Simulation summary

WC predicts that Ni5Sb (nickel antimonide) (Cmmm) has a computed VBM–CBM gap of 0.0 eV.
r²SCAN gives LiBr (lithium bromide) (P4_2/mnm) a computed direct band gap of 5.600 eV. Measurements on LiBr (Fm-3m) find a band gap of 7.9 eV.
HSE06 predicts that the Hf-Cu-Rh compound Hf2CuRh (P4/mmm) has a density of electronic states g(E) within roughly 0.2 eV on either side of the Fermi level of 0.736 states/eV per atom and an avg. Fermi velocity v_F of 3.932 10⁵ m/s.
PBEsol gives CsSiS3 (P-1) a Hill-averaged shear modulus G_H of 11.93 GPa, a polycrystalline Young's modulus (Hill) of 30.72 GPa, a ν (Hill average) of 0.288, a speed of sound (longitudinal, polycrystalline) of 3.580 km/s and a v_t (polycrystal) of 1.954 km/s.
r²SCAN gives Ag3AuCsP2Rb (Cm) (remark: without LO-TO splitting) a highest optical phonon frequency at Γ of 416 cm^-1.
MACE-MPA-0 (machine-learned potential) gives Ba3Lu2O7 (barium lutetium oxide) (I4/mmm) (+2% (110) biaxial strain) an energy relative to the unstrained structure of 5.800 meV per atom and a mean in-plane normal stress in the tension-positive convention of 2.610 GPa.
PBEsol gives YSc2GaN4 (yttrium scandium gallium nitride) (Pmm2) a v_t (polycrystal) of 2.942 km/s and a θ_D^el of 407.4 K.
PBEsol predicts that Ge2O3 (P21/c) has a low-frequency dielectric constant of 23.
BEEF-vdW predicts that V3FeO6 (vanadium iron oxide) (R3) has a net magnetic moment μ of 0.8 Bohr magnetons per atom.
PBEsol predicts that ordered SrS0.25Se0.75 (R-3m) has a ρ_calc of 4.446 g/cm3, an average nearest-neighbor distance ⟨d_NN⟩ of 3.061 angstrom, a lattice parameter a of 4.340 angstrom, a c lattice constant of 42.56 angstrom and a mean Sr-site bond distance (CN = 6) of 3.070 angstrom.
r2SCAN+SOC gives ordered CaAuAs0.25P0.75 (Imm2) (remark: doubtful: it includes the strain energy of another functional's geometry) a ΔE_f of -1.0 eV atom⁻¹.
HSE06 gives BaAu2Sn2 (I4/mmm) (+4.5% shear strain between [110] and [001]) (remark: without LO-TO splitting) a highest optical phonon frequency at Γ of 135 cm^-1.
PBEsol predicts that SrPtAs (strontium platinum arsenide) (I4_1md) (remark: doubtful) has an electron-phonon resistivity at 300 K of 44 μΩ cm.
r2SCAN+SOC gives the Ru-Zn-Ga compound RuZn2Ga (P6_3/mmc) a ΔE_f of -0.1 eV atom⁻¹.
PBEsol+DMFT gives V3S2 (I4/mmm) a maximum long-time d-shell magnetic moment in the paramagnetic phase of 0.200 μB, a highest instantaneous on-site magnetic moment of the d electrons of 1.872 μB and a mass enhancement factor of 1.295.
r²SCAN predicts that Au4Si (gold silicide) (I-42m) (-4.5% uniaxial deformation along [110]) has a density of electronic states g(E) within roughly 0.2 eV on either side of the Fermi level of 0.113 states/eV per atom and a uniaxial normal stress (compression negative) of -2.519 GPa.
WC predicts that ordered Al0.5In0.5Ni (P6_3/mmc) has a computed VBM–CBM gap of 0.0 eV.
HSE06 gives ordered Cd0.2Hg0.6Zn0.2S0.2Te0.8 (Cm) a computed VBM–CBM gap of 0.6 eV.
HISS predicts that Br6LiRbTe (P312) (same cell size and shape as RbLiTeCl6) has a computed direct band gap of 3.504 eV.
rVV10 gives 6H-CdI2 (P3m1) a computed VBM–CBM gap of 2.0 eV. In the lab, CdI2 (phase not stated) shows a band gap of 3.48 eV.
PET-OMAD-S (machine-learned potential) gives BaSrPb (F-43m) a compression modulus of 19 GPa.
LDA predicts that TlInZnSiTe4 (I222) (remark: without LO-TO splitting) has a highest optical phonon frequency at Γ of 332 cm^-1.
GW (G0W0@r2SCAN) gives 15R-ZnS (R3m) a computed direct band gap of 3.580 eV. Experiment gives ZnS (zincblende, F-43m) a band gap of 3.54 eV (300 K, direct).
r²SCAN gives Y10PN (P2/m) (+3% biaxial strain in the (001) plane, other dimensions held) (remark: without LO-TO splitting) a highest optical phonon frequency at Γ of 359 cm^-1.